| formula | space group | system | theory | remark | result |
|---|---|---|---|---|---|
| Ga1 Mn1 Ni2 | - | (100) surface slab, approximately 8 Å in thickness, {110}-oriented with respect to the parent tetragonal axes | PBEsol | - | DOS near EF (about ±0.2 eV) 0.753 states/eV per atom; degree of spin polarisation around EF -8.55 %; highest spin moment of any atom 3.749 μB |
| Al5 Cu1 | Cmmm | (100) slab, film 7.9 angstroms in thickness | LDA | - | DOS near EF (about ±0.2 eV) 0.405 states/eV per atom |
| InVSe4 | P2/m | sheet, 1 layer | PBEsol | - | DOS near EF (about ±0.2 eV) 0.619 states/eV per atom; degree of spin polarisation around EF 25.77 %; highest spin moment of any atom 0.516 μB |
| FeNiSi2 | Pmn21 | - | PBEsol | doubtful | DOS near EF (about ±0.2 eV) 0.156 states/eV per atom |
| As2 Ni4 Zr1 | P4_2/mnm | (001) slab, film 3.7 angstroms in thickness | r²SCAN | - | DOS near EF (about ±0.2 eV) 0.893 states/eV per atom |
| Ir1 V1 | - | (110) surface slab, ca. 8 Å thick, outermost iridium exchanged for platinum | PBEsol | - | DOS near EF (about ±0.2 eV) 1.287 states/eV per atom; degree of spin polarisation around EF 4.98 %; highest spin moment of any atom 0.476 μB |
| Al4 Co1 Ru1 | R-3m | (11-20) slab, film 4.1 angstroms in thickness | PBEsol | - | DOS near EF (about ±0.2 eV) 0.591 states/eV per atom |
| MnNiTe2 | R-3m | (11-20) surface, 7.6 Å film | PBEsol | - | DOS near EF (about ±0.2 eV) 0.718 states/eV per atom; degree of spin polarisation around EF 16.34 %; highest spin moment of any atom 3.992 μB |
| orthorhombic CrB | - | (001) slab, film 7.3 angstroms in thickness | PBEsol | doubtful | DOS near EF (about ±0.2 eV) 1.025 states/eV per atom |
| ZrB12 | Fm-3m | (001) surface, 7.4 Å film | r²SCAN | - | DOS near EF (about ±0.2 eV) 0.203 states/eV per atom |
| TiSi2-type TiGe2 | - | (100) slab, film 6.3 angstroms in thickness | LDA | - | DOS near EF (about ±0.2 eV) 0.909 states/eV per atom |
| Co1 Ge1 Ni1 Si1 | P4mm | - | optB88-vdW | doubtful | DOS near EF (about ±0.2 eV) 0.459 states/eV per atom |
| TiGa3 | - | (100) film, about 8 Å thick, with Si for the outermost Ga | LDA | - | DOS near EF (about ±0.2 eV) 0.457 states/eV per atom |
| Co1 Ni1 Ru2 | Pmmm | - | PBE | - | DOS near EF (about ±0.2 eV) 1.222 states/eV per atom; mean carrier speed at the Fermi energy 3.647 10⁵ m/s; degree of spin polarisation around EF -8.07 %; highest spin moment of any atom 1.024 μB |
| N1 Re2 | P6_3/mmc | (10-10) slab, film 7.4 angstroms in thickness | PBE | - | DOS near EF (about ±0.2 eV) 0.639 states/eV per atom |
| Co1 Fe1 | - | (110) surface slab, ca. 10 Å thick, outermost iron exchanged for hafnium | PBEsol | - | DOS near EF (about ±0.2 eV) 0.643 states/eV per atom; degree of spin polarisation around EF -11.03 %; highest spin moment of any atom 2.788 μB |
| Hf4 N5 Zr1 | Immm | (010) slab, film 4.5 angstroms in thickness | PBE | - | DOS near EF (about ±0.2 eV) 0.455 states/eV per atom |
| rock-salt HfC | Fm-3m | (110) slab, film 11.5 angstroms in thickness | PW91 | - | DOS near EF (about ±0.2 eV) 0.356 states/eV per atom |
| HfSTe | P3m1 | sheet, 3 layers | optB86b-vdW | - | DOS near EF (about ±0.2 eV) 0.223 states/eV per atom |
| B8 Cr1 Fe1 | P2/m | (110) slab, film 9.9 angstroms in thickness | PBE | doubtful | DOS near EF (about ±0.2 eV) 0.278 states/eV per atom |
| ZrCuSiAs | P4/nmm | (100) surface, 3.6 Å film | r²SCAN | - | DOS near EF (about ±0.2 eV) 0.589 states/eV per atom |
| B4 Co1 Mn1 | Pmm2 | (110) slab, film 7.1 angstroms in thickness | LDA | doubtful | DOS near EF (about ±0.2 eV) 0.439 states/eV per atom |
| Sb1 Te1 Th1 | P4/nmm | - | r2SCAN+SOC | - | DOS near EF (about ±0.2 eV) 0.416 states/eV per atom |
| Fe6 Ge6 Hf1 | P6/mmm | (10-11) slab, film 11.3 angstroms in thickness | PBEsol | not the ground state | DOS near EF (about ±0.2 eV) 0.895 states/eV per atom; degree of spin polarisation around EF -29.16 %; highest spin moment of any atom 1.921 μB |